rhombohedral BiScAl$_2$O$_6$ in R3 by DFT-PBEsol -> hole mass (harmonic mean over directions) 1.492 m_e